Simulation summary

Formula & Space group & Functional & Result & measured \\
\hline
Ca$_{5}$Ta$_{4}$O$_{15}$ & P-3c1, no. 165 & r²SCAN & atomic volume 13 Å^3/atom & - \\
Na$_{3}$CrNp$_{3}$S$_{8}$ & R-3m, no. 166 & r²SCAN & modulus of the Cr atomic spin moment with SO coupling 2.96 Bohr magnetons; modulus of the Np atomic spin moment with SO coupling 3.25 Bohr magnetons; spin contribution to the total magnetic moment with SOC 13.60 μB per formula unit & - \\
TlCuMnCl6 & C2 & r²SCAN+U+rVV10 & Cu atomic magnetic moment μ(Cu) 0.57 Bohr magnetons; Mn atomic magnetic moment μ(Mn) 3.81 Bohr magnetons & - \\
K3CeAc2Se6 & C2/m & HSE06 & calculated bandgap energy 3.2 eV & - \\
zinc-blende BeSe & F-43m, no. 216 & GW (G₀W₀@r²SCAN) & calculated minimum direct energy gap 6.06 eV; VBM quasiparticle weight Z 0.81; spectral weight of the quasiparticle peak at the CBM 0.83; calculated band gap in the presence of spin-orbit coupling 4.14 eV; calculated spin-orbit-corrected direct band-gap energy 5.92 eV & smallest direct gap 5.5 eV (zincblende, direct gap at zone centre), band gap 4.2 eV \\
La$_{2}$Pd$_{3}$AgAs$_{4}$ & P-4m2, no. 115 & r²SCAN & unscreened Drude plasma energy 3.46 eV; minimum principal-axis bare plasma energy ħω_p,min 2.54 eV; lowest bulk plasmon energy 12.95 eV; solar absorptance at zero transmittance 48 %; daylight transmission at 10 nm thickness 29 %; energy width ΔE of the hyperbolic window 0.00 eV & - \\
Tl$_{2}$CoF$_{6}$ & C2/m, no. 12 & r²SCAN+U & F 2p orbital occupancy per atom 5.6; fluorine 2p band centre (filled states only, Fermi level at zero) -3.75 eV & - \\
Pd$_{2}$AgGa$_{8}$ & C2/m, no. 12 & r²SCAN & Pd 4d orbital occupancy per atom 9.2; palladium 4d band centre (filled states only, Fermi level at zero) -3.99 eV; Ag 4d orbital occupancy per atom 9.7; silver 4d band centre (filled states only, Fermi level at zero) -5.73 eV; Ga 4s orbital occupancy per atom 1.1; gallium 4s band centre (filled states only, Fermi level at zero) -6.29 eV & - \\
In3AlF6 & Fmmm & r²SCAN & calculated minimum direct energy gap 1.40 eV & - \\
Ni2CoSe4 & P-1 & r²SCAN & unsigned quadrupole coupling constant (QCC) of Co 11.9 MHz; highest Co NQR frequency 2.33 MHz & - \\
ZrNb$_{2}$Al & Cmcm, no. 63 & r²SCAN & Zr-4d N(E$_{F}$) per eV per Zr atom 1.18; Nb-4d N(E$_{F}$) per eV per Nb atom 1.03; Al-3p N(E$_{F}$) per eV per Al atom 0.38 & - \\
GdO(NO$_{3}$) & Aem2, no. 39 & r²SCAN+rVV10 & calculated minimum direct energy gap 3.39 eV & - \\
LaMgRu$_{2}$Ge$_{2}$ & P4mm, no. 99 & r²SCAN & real permittivity ε′ at 633 nm 9.5; absorptive part ε$_{2}$ of the complex permittivity for 633 nm light 18 & - \\
Ti$_{3}$CuGa$_{2}$ & P4/mmm, no. 123 & r²SCAN & atomic volume 15 Å^3/atom & - \\
HgCdTe$_{2}$ & Cm, no. 8 & r²SCAN+rVV10 & C46 4.6 GPa & - \\
RbCa(NH$_{2}$)$_{3}$ & C2/c, no. 15 & r²SCAN & effective mass m$_{n}$* for electrons 10° away from the c axis 0.42 m0; m$_{e}$* at 10° from the (100) plane normal 0.49 m0; effective mass of electrons along the crystallographic b axis 0.55 m0 & - \\